transition-state theory on r²SCAN+rVV10 run on methylated amorphous SiO2 (a model of SiOCH), with 2.8 Si-CH3 and 1.4 OH per nm², AlCl3 adsorbed, 1.45 nm² cell, gas at 10 Pa (remark: not checked against measurements; one patch of a glass that a learned potential made; the slab may have a lower form) finished: log10 of the equilibrium site occupancy (fraction of sites) by the intact molecule at 250 °C, neglecting reactions = -0.2